Calculated properties

formula & space group & case & functional & remark & result \\
\hline
ScAl & Pm-3m, no. 221 & vacancy-mediated migration of Mn, on Sc's site, paired with a vacancy of Sc, rich limits set by the pure elements or spontaneous vacancies, ignoring other compounds & PBEsol on r2SCAN geometries & the same calculation in r2SCAN missed its lab check; the whole cell distorts, so it may depend on the cell's size; an upper bound; diffusion in real samples may be far faster & activation energy of diffusion with equilibrium vacancies (Sc-rich) 2.86 eV; activation energy of diffusion with equilibrium vacancies (Al-rich) 1.92 eV \\
V$_2$N & P-31m, no. 162 & vacancy-mediated migration of Cr, on V's site, paired with a vacancy of V, rich limits set by the pure elements or spontaneous vacancies, ignoring other compounds & optB86b-vdW on r2SCAN geometries & the same calculation in r2SCAN missed its lab check; diffusion in real samples may be far faster & activation energy of diffusion with equilibrium vacancies (V-rich) 5.36 eV; activation energy of diffusion with equilibrium vacancies (N-rich) 3.72 eV \\
MoP & P-6m2, no. 187 & vacancy-mediated migration of Zr, on Mo's site, paired with a vacancy of Mo, rich limits set by the pure elements or spontaneous vacancies, ignoring other compounds & DFT (r2SCAN) & this method missed its lab check; a structure wasn't relaxed in its final electronic state; diffusion in real samples may be far faster & activation energy of diffusion with equilibrium vacancies (Mo-rich) 6.28 eV; activation energy of diffusion with equilibrium vacancies (P-rich) 4.87 eV \\
NbSi$_2$ & P6$_2$22, no. 180 & vacancy-mediated migration of Re, on Nb's site, paired with a vacancy of Nb, rich limits set by the pure elements or spontaneous vacancies, ignoring other compounds & PBEsol on r2SCAN geometries & the same calculation in r2SCAN missed its lab check; diffusion in real samples may be far faster & activation energy of diffusion with equilibrium vacancies (Nb-rich) 8.80 eV; activation energy of diffusion with equilibrium vacancies (Si-rich) 6.82 eV \\
Hf & P63/mmc & Ge migration by the vacancy mechanism, on Hf's site, paired with a vacancy of Hf & PBEsol on r2SCAN geometries & the same calculation in r2SCAN missed its lab check on differences between solutes & activation energy of diffusion with equilibrium vacancies 3.11 eV; activation energy of diffusion at a fixed vacancy concentration 0.76 eV \\
VN & P-6m2, no. 187 & vacancy-mediated migration of Ir, on V's site, paired with a vacancy of V, rich limits set by the pure elements or spontaneous vacancies, ignoring other compounds & DFT (r2SCAN) & this method missed its lab check; diffusion in real samples may be far faster & activation energy of diffusion with equilibrium vacancies (V-rich) 6.79 eV; activation energy of diffusion with equilibrium vacancies (N-rich) 4.08 eV \\
Ti$_3$SiC$_2$ & P6$_3$/mmc, no. 194 & vacancy-mediated migration of Ir, on Si's site, paired with a vacancy of Si & optB86b-vdW on r2SCAN geometries & the same calculation in r2SCAN missed its lab check; diffusion in real samples may be far faster & activation energy of diffusion with equilibrium vacancies (against bulk Si) 2.95 eV \\
WSi$_2$ & I4/mmm, no. 139 & vacancy-mediated migration of Pd, on W's site, paired with a vacancy of W, rich limits set by the pure elements or spontaneous vacancies, ignoring other compounds & RPBE on r2SCAN geometries & the same calculation in r2SCAN missed its lab check; may not be converged with the cell's size; an upper bound; diffusion in real samples may be far faster & activation energy of diffusion with equilibrium vacancies (W-rich) 8.88 eV; activation energy of diffusion with equilibrium vacancies (Si-rich) 7.97 eV \\
AuAl$_2$ & Fm-3m, no. 225 & vacancy-mediated migration of Ti, on Al's site, paired with a vacancy of Al, rich limits set by the pure elements or spontaneous vacancies, ignoring other compounds & DFT (r2SCAN) & this method missed its lab check; diffusion in real samples may be far faster & activation energy of diffusion with equilibrium vacancies (Au-rich) 2.32 eV; activation energy of diffusion with equilibrium vacancies (Al-rich) 3.05 eV \\
Os & P6$_3$/mmc, no. 194 & vacancy-mediated migration of Nb, on Os's site, paired with a vacancy of Os & optB86b-vdW on r2SCAN geometries & the same calculation in r2SCAN missed its lab check on differences between solutes & activation energy of diffusion with equilibrium vacancies 6.22 eV; activation energy of diffusion at a fixed vacancy concentration 2.92 eV \\
RuSi & Pm-3m & Na migration by the vacancy mechanism, on Ru's site, paired with a vacancy of Ru, rich limits set by the pure elements or spontaneous vacancies, ignoring other compounds & DFT (r2SCAN) & this method missed its lab check; an upper bound; sensitive to the numerical settings; diffusion in real samples may be far faster & activation energy of diffusion with equilibrium vacancies (Ru-rich) 4.51 eV; activation energy of diffusion with equilibrium vacancies (Si-rich) 4.24 eV \\
NbN & P-6m2, no. 187 & vacancy-mediated migration of Ir, on N's site, paired with a vacancy of N, rich limits set by the pure elements or spontaneous vacancies, ignoring other compounds & RPBE on r2SCAN geometries & the same calculation in r2SCAN missed its lab check; diffusion in real samples may be far faster & activation energy of diffusion with equilibrium vacancies (Nb-rich) 3.88 eV; activation energy of diffusion with equilibrium vacancies (N-rich) 5.79 eV \\
Ni2Al3 & P-3m1 & Ca migration by the vacancy mechanism, on Ni's site, paired with a vacancy of Ni, rich limits set by the pure elements or spontaneous vacancies, ignoring other compounds & PBEsol on r2SCAN geometries & the same calculation in r2SCAN missed its lab check; an upper bound; diffusion in real samples may be far faster & activation energy of diffusion with equilibrium vacancies (Ni-rich) 2.90 eV; activation energy of diffusion with equilibrium vacancies (Al-rich) 1.35 eV \\
ZrN & Fm-3m, no. 225 & vacancy-mediated migration of Ir, on Zr's site, paired with a vacancy of Zr, rich limits set by the pure elements or spontaneous vacancies, ignoring other compounds & DFT (r2SCAN) & this method missed its lab check; diffusion in real samples may be far faster & activation energy of diffusion with equilibrium vacancies (Zr-rich) 4.73 eV; activation energy of diffusion with equilibrium vacancies (N-rich) 2.52 eV \\
Ti$_2$AlC & P6$_3$/mmc, no. 194 & vacancy-mediated migration of Fe, on Al's site, paired with a vacancy of Al & DFT (r2SCAN) & this method missed its lab check; diffusion in real samples may be far faster & activation energy of diffusion with equilibrium vacancies (against bulk Al) 3.78 eV \\
TaN & P-6m2, no. 187 & vacancy-mediated migration of Ir, on N's site, paired with a vacancy of N, rich limits set by the pure elements or spontaneous vacancies, ignoring other compounds & optB86b-vdW on r2SCAN geometries & the same calculation in r2SCAN missed its lab check; diffusion in real samples may be far faster & activation energy of diffusion with equilibrium vacancies (Ta-rich) 4.87 eV; activation energy of diffusion with equilibrium vacancies (N-rich) 7.54 eV \\
TaC & Fm-3m, no. 225 & vacancy-mediated migration of K, on Ta's site, paired with a vacancy of Ta, rich limits set by the pure elements or spontaneous vacancies, ignoring other compounds & DFT (r2SCAN) & this method missed its lab check; diffusion in real samples may be far faster & activation energy of diffusion with equilibrium vacancies (Ta-rich) 7.98 eV; activation energy of diffusion with equilibrium vacancies (C-rich) 7.35 eV \\
RuAl & Pm-3m, no. 221 & vacancy-mediated migration of Sb, on Al's site, paired with a vacancy of Al, rich limits set by the pure elements or spontaneous vacancies, ignoring other compounds & optB86b-vdW on r2SCAN geometries & the same calculation in r2SCAN missed its lab check; a structure wasn't relaxed in its final electronic state; the vacancy wasn't relaxed in its final electronic state; diffusion in real samples may be far faster & activation energy of diffusion with equilibrium vacancies (Ru-rich) 5.35 eV; activation energy of diffusion with equilibrium vacancies (Al-rich) 6.61 eV \\
Au & Fm-3m, no. 225 & vacancy-mediated migration of Co, on Au's site, paired with a vacancy of Au & RPBE on r2SCAN geometries & the same calculation in r2SCAN missed its lab check on differences between solutes & activation energy of diffusion with equilibrium vacancies 0.92 eV; activation energy of diffusion at a fixed vacancy concentration 0.63 eV \\
Ta$_2$C & P-3m1, no. 164 & vacancy-mediated migration of Os, on Ta's site, paired with a vacancy of Ta, rich limits set by the pure elements or spontaneous vacancies, ignoring other compounds & optB86b-vdW on r2SCAN geometries & the same calculation in r2SCAN missed its lab check; diffusion in real samples may be far faster & activation energy of diffusion with equilibrium vacancies (Ta-rich) 8.27 eV; activation energy of diffusion with equilibrium vacancies (C-rich) 7.27 eV \\
Ti$_2$CN & I4$_1$/amd, no. 141 & vacancy-assisted diffusion of substitutional Zn on Ti sites, an ordered alloy & PBEsol on r2SCAN geometries & the same calculation in r2SCAN missed its lab check; diffusion in real samples may be far faster & activation energy of diffusion with equilibrium vacancies (against bulk Ti) 10.06 eV \\
Pd$_2$Si & P-62m, no. 189 & vacancy-mediated migration of Y, on Pd's site, paired with a vacancy of Pd, rich limits set by the pure elements or spontaneous vacancies, ignoring other compounds & PBEsol on r2SCAN geometries & the same calculation in r2SCAN missed its lab check; diffusion in real samples may be far faster & activation energy of diffusion with equilibrium vacancies (Pd-rich) 2.91 eV; activation energy of diffusion with equilibrium vacancies (Si-rich) 1.76 eV \\
WC & P-6m2, no. 187 & vacancy-mediated migration of Hf, on W's site, paired with a vacancy of W, rich limits set by the pure elements or spontaneous vacancies, ignoring other compounds & DFT (r2SCAN) & this method missed its lab check; may not be converged with the cell's size; diffusion in real samples may be far faster & activation energy of diffusion with equilibrium vacancies (W-rich) 9.78 eV; activation energy of diffusion with equilibrium vacancies (C-rich) 9.32 eV \\
Ni3Si & Pm-3m & Ni migration by the vacancy mechanism, self-diffusion, rich limits set by the pure elements or spontaneous vacancies, ignoring other compounds & RPBE on r2SCAN geometries & the same calculation in r2SCAN missed its lab check; an upper bound; diffusion in real samples may be far faster & activation energy of diffusion with equilibrium vacancies (Ni-rich) 2.38 eV; activation energy of diffusion with equilibrium vacancies (Si-rich) 1.81 eV \\
TiAl$_3$ & I4/mmm, no. 139 & vacancy-mediated migration of vanadium, starting from V on Al's site and a vacancy of Al, whose lowest pair has V moved to Ti's site, rich limits set by the pure elements or spontaneous vacancies, ignoring other compounds & DFT (r2SCAN) & this method missed its lab check; a lower, disordered structure isn't counted; an upper bound; diffusion in real samples may be far faster & activation energy of diffusion with equilibrium vacancies (Ti-rich) 3.04 eV; activation energy of diffusion with equilibrium vacancies (Al-rich) 3.63 eV \\
NiSi & Pnma, no. 62 & vacancy-mediated migration of Ir, starting from Ir on Si's site and a vacancy of Si, whose lowest pair has Ir moved to Ni's site, axes b < a < c, rich limits set by the pure elements or spontaneous vacancies, ignoring other compounds & DFT (r2SCAN) & this method missed its lab check; diffusion in real samples may be far faster & activation energy of diffusion with equilibrium vacancies (Ni-rich) 1.28 eV; activation energy of diffusion with equilibrium vacancies (Si-rich) 2.23 eV \\
HfB$_2$ & P6/mmm, no. 191 & vacancy-mediated migration of Sc, on Hf's site, paired with a vacancy of Hf, rich limits set by the pure elements or spontaneous vacancies, ignoring other compounds & optB86b-vdW on r2SCAN geometries & the same calculation in r2SCAN missed its lab check; may not be converged with the cell's size; diffusion in real samples may be far faster & activation energy of diffusion with equilibrium vacancies (Hf-rich) 11.29 eV; activation energy of diffusion with equilibrium vacancies (B-rich) 8.17 eV \\
TiSi2 & Cmcm & Ni migration by the vacancy mechanism, on Si's site, paired with a vacancy of Si, axes a < c < b, rich limits set by the pure elements or spontaneous vacancies, ignoring other compounds & PBEsol on r2SCAN geometries & the same calculation in r2SCAN missed its lab check; diffusion in real samples may be far faster & activation energy of diffusion with equilibrium vacancies (Ti-rich) 1.72 eV; activation energy of diffusion with equilibrium vacancies (Si-rich) 2.73 eV \\
RhSi & Pnma, no. 62 & vacancy-mediated migration of Zr, on Rh's site, paired with a vacancy of Rh, axes b < a < c, rich limits set by the pure elements or spontaneous vacancies, ignoring other compounds & DFT (r2SCAN) & this method missed its lab check; may not be converged with the cell's size; an upper bound; diffusion in real samples may be far faster & activation energy of diffusion with equilibrium vacancies (Rh-rich) 5.25 eV; activation energy of diffusion with equilibrium vacancies (Si-rich) 3.55 eV \\
Re & P6$_3$/mmc, no. 194 & vacancy-mediated migration of Zr, on Re's site, paired with a vacancy of Re & RPBE on r2SCAN geometries & the same calculation in r2SCAN missed its lab check on differences between solutes & activation energy of diffusion with equilibrium vacancies 4.14 eV; activation energy of diffusion at a fixed vacancy concentration 1.02 eV \\
Mo$_3$Si & Pm-3n, no. 223 & vacancy-mediated migration of Rh, on Mo's site, paired with a vacancy of Mo, rich limits set by the pure elements or spontaneous vacancies, ignoring other compounds & optB86b-vdW on r2SCAN geometries & the same calculation in r2SCAN missed its lab check; an upper bound; diffusion in real samples may be far faster & activation energy of diffusion with equilibrium vacancies (Mo-rich) 4.20 eV; activation energy of diffusion with equilibrium vacancies (Si-rich) 3.79 eV \\
TaSi2 & P6222 & Ga migration by the vacancy mechanism, on Si's site, paired with a vacancy of Si, rich limits set by the pure elements or spontaneous vacancies, ignoring other compounds & PBEsol on r2SCAN geometries & the same calculation in r2SCAN missed its lab check; diffusion in real samples may be far faster & activation energy of diffusion with equilibrium vacancies (Ta-rich) 2.19 eV; activation energy of diffusion with equilibrium vacancies (Si-rich) 3.06 eV \\